First-principles data

optB86b-vdW predicts that Ba2Ca2Ag4As3P [Cm] (remark: doubtful: it includes the strain energy of another functional's geometry) has a BaCaAg2As2–BaCaAg2P2 mixing energy (P-3m1 endmembers as reference) of 2.358 meV/atom.